LDA predicts that ordered Si2Ge0.5Sn0.5C (Pm) (Pm ordering, 71% unlike pairs) has an average DOS within approximately ±0.4 eV of the Fermi level of 0.213 states/eV per atom. r²SCAN gives Ta2AsP (Pmm2) (remark: doubtful: it includes the strain energy of another functional's geometry) an E_rel (reference: P-6m2 ordering, 25% unlike pairs) of 6.726 meV atom⁻¹. r²SCAN gives sodium scandium tetrafluoride (P-6) (under biaxial strain of +1% in the (11-20) plane) an elastic strain energy of 0.889 meV atom⁻¹ and a ⟨σ_∥⟩ (tension positive) of 1.641 GPa. PBE+D3(BJ) gives InGaCuO4 (R3m) an average DOS within approximately ±0.2 eV of the Fermi level of 0.049 states/eV per atom, a spin polarisation near the Fermi level of -75.14 % and a maximum site-projected spin moment of 0.716 μ_B. PBE predicts that Sc2GeHfO7 (Cm) has a calculated direct band gap of 4.433 eV. PBEsol gives Ru2CoNi2Si10 (R3m) (at a pressure of 4 GPa) an average DOS within approximately ±0.4 eV of the Fermi level of 0.329 states/eV per atom. MACE-MPA-0 (machine-learned potential) gives RuAl2 (I4/mmm) (under biaxial strain of -0.5% in the (001) plane) an elastic strain energy of 0.703 meV atom⁻¹ and a ⟨σ_∥⟩ (tension positive) of -1.650 GPa. CHGNet 0.3.0 (machine-learned potential) gives KRuSn2O6 (P4/mmm) a wavenumber of the lowest-lying optical phonon at the Brillouin zone centre (negative if imaginary) of -293.6 cm^-1. r²SCAN gives In2GaSb3 (Cc) a ΔE_f of -0.22 eV atom⁻¹. r²SCAN gives a sheet of FeCl2 a ΔE_f of -1.05 eV atom⁻¹. PBE0@PBE gives BaSr2Sn3O9 (P4/mmm) a calculated energy band gap of 3.63 eV. PBE predicts that PdCo3GeSi3 (R3) (under biaxial strain of -1% in the (0001) plane) has an a of 6.384 angstrom, a c lattice constant of 8.159 angstrom, a density of 7.613 g/cm^3, a nearest-neighbor distance averaged over all atoms of 2.351 angstrom, a smallest first-neighbour distance of palladium of 2.431 angstrom and a maximum distance from Pd to its first-shell neighbors of 2.848 angstrom.